Computed values

Pb₂SnS₃ [P2₁/m], (010) facet, 4.2 Å film by HSE06@PBE -> calculated E_gap 2.2 eV
CsICl2 [R-3m], (11-20) surface, 12.0 Å film by HSE06@PBE -> calculated E_gap 3.2 eV
MnP-type palladium monogermanide [Pnma] by DFT-PBEsol -> N(E) within ~0.4 eV of EF 0.300 states/eV per atom
D023 titanium trialuminide, (100) facet, 9.7 Å film by DFT-PBE -> average nearest-neighbor distance 2.750 Å, film thickness (nucleus to nucleus) 8.160 Å, minimum atomic pair distance r_min 2.692 Å
Mo₂S₃Se [Pm], freestanding sheet, 1 layer by DFT (LDA) -> energy of cleavage 0.3 J m-2
WMoSe₄ [P-3m1], neutral Se on the Mo site, 36-atom cell, from the pure elements by MACE-MPA-0+D3(BJ) (machine-learned potential) -> energy of formation 4.1 eV
In₇Te₁₀ [R32], Sb at the Te position (site 2 of 5), 1 in 20 by DFT-PBEsol -> calculated largest gap near EF 0.963 eV, calculated ε(lowest unoccupied) − ε(highest occupied) 0.000 eV
HgGeSb₂ [R3m], Si at the Sb position (next to 3 Ge and 1 Hg), 25% Si by revPBE+D3(BJ) -> N(E) within ~0.4 eV of EF 0.328 states/eV per atom
SnSi4C3Ge2 [Cm], neutral C-on-Ge antisite (3-fold site), 30-atom cell by DFT-PBEsol -> N(E) within ~0.4 eV of EF 0.119 states/eV per atom
Li7Sn2 [Cmmm], neutral Sn vacancy (next to 14 Li), 36-atom cell by DFT-PBEsol -> mean radial shift ⟨Δr⟩ of the defect's first neighbours (negative if inward) 0.088 Å, maximum host-atom displacement Δr_max 0.346 Å
Bi₄Sb₂Te₃S₆, freestanding sheet by HSE06@PBE (remark: doubtful) -> valence band maximum below the vacuum level 5.8 eV
GeSb₂Se₂Te₂ [R3m], freestanding sheet, 1 layer by rev-vdW-DF2 (remark: doubtful) -> valence band maximum below the vacuum level 4.8 eV
alpha-quartz silicon(IV) oxide, (0001) facet, 16.3 Å film by DFT-PBEsol -> average nearest-neighbor distance 1.604 Å, film thickness (nucleus to nucleus) 15.43 Å, minimum atomic pair distance r_min 1.519 Å
ilmenite sodium metaantimonate by optB88-vdW -> calculated E_gap 2.9 eV; vs experiment: band gap 3.6 eV (ilmenite)
lithium bismuthate [R-3] by SevenNet-l3i5 (machine-learned potential) -> cell volume per atom 13 Å³/atom
MgCuZnO₃ [P3m1], (11-20) facet, 6.4 Å film by PET-OMat-S (machine-learned potential) -> surface formation energy 0.9 J m-2
cooperite (platinous sulfide), As at the S position, under -0.75% of biaxial strain in the (001) plane, 1 in 16 by r2SCAN+SOC (remark: doubtful: it includes the strain energy of another functional's geometry) -> ΔE_sub 1.3 eV
wolframite indium orthotantalate [P2/c], (001) facet, 7.8 Å film by DFT-PBEsol -> valence band maximum below the vacuum level 6.6 eV
CdZn2S3 [I-4m2], (100) surface, 5.9 Å film by PBE+rVV10L (remark: doubtful: it includes the strain energy of another functional's geometry) -> surface formation energy 0.6 J m-2
TaMoSe₄ [C2/m] by PBE+D3(BJ) (remark: doubtful) -> N(E) within ~0.4 eV of EF 0.478 states/eV per atom
RuIr [R-3m], (11-20) facet, 6.8 Å film by DFT-PBEsol -> N(E) within ~0.2 eV of EF 1.397 states/eV per atom
boron nitride [P-6m2], freestanding sheet, 1 layer by GLLB-SC (remark: doubtful) -> CBM effective mass 1.30 m_0
MgTiO3 [C2/m] by MACE-MPA-0 (machine-learned potential) -> E_form -3.1 eV atom⁻¹; vs experiment: MgTiO3 (R-3): formation enthalpy -1572.6 kJ/mol (298.15 K, solution calorimetry)
Ti2NF2Br [Pmmm] by SevenNet-l3i5 (machine-learned potential) -> GH 33.17 GPa, isotropic Young's modulus in the Voigt–Reuss–Hill (VRH) scheme 89.44 GPa, Hill-averaged Poisson ratio 0.348